Within HISS, the (101) surface of Ti3RuZn2 (space group P4/mmm) (8.8 Å film) is found to have a D(E) averaged from about 0.2 eV below to about 0.2 eV above E$_{F}$ of 0.374 states/eV per atom.
the Ir$_{6}$NiGa$_{5}$(001) surface (space group Immm) (slab thickness = 6.4 Å) was studied in DFT (PBEsol), where its D(E) averaged from about 0.2 eV below to about 0.2 eV above E$_{F}$ equals 0.700 states/eV per atom and its largest on-site spin moment equals 0.000 Bohr magnetons.
A slab cut parallel to the (100) plane of Pd$_{8}$CuIn$_{2}$ (~13 Å thick, indexed on the ordered crystal's axes, outermost In replaced by Ga) was studied in SG4, where its D(E) averaged from about 0.2 eV below to about 0.2 eV above E$_{F}$ equals 0.605 states/eV per atom.
the PtPd$_{3}$Bi$_{8}$(0001) surface (space group R$\bar{3}$) (slab thickness = 7.8 Å) was studied in HISS (remark: doubtful), where its D(E) averaged from about 0.2 eV below to about 0.2 eV above E$_{F}$ equals 0.361 states/eV per atom.
the HfZr$_{2}$Ag(110) surface (space group P4/mmm) (slab thickness = 8.9 Å) was studied in DFT (PBEsol), where its D(E) averaged from about 0.2 eV below to about 0.2 eV above E$_{F}$ equals 1.294 states/eV per atom.
A slab cut parallel to the (0001) plane of Ni$_{2}$Sn$_{3}$ (approx. thickness 12 Å, Ge instead of the outermost Sn) was studied in MGGAC (remark: doubtful), where its D(E) averaged from about 0.2 eV below to about 0.2 eV above E$_{F}$ equals 0.455 states/eV per atom.
Within r2SCAN meta-GGA, HfNbSn (space group I4/mmm) is found to have a D(E) averaged from about 0.2 eV below to about 0.2 eV above E$_{F}$ of 0.452 states/eV per atom.
the SrMgAg$_{2}$Ga$_{2}$(10$\bar{1}$0) surface (space group P$\bar{3}$m1) (slab thickness = 11.6 Å) was studied in mTASK, where its D(E) averaged from about 0.2 eV below to about 0.2 eV above E$_{F}$ equals 0.451 states/eV per atom.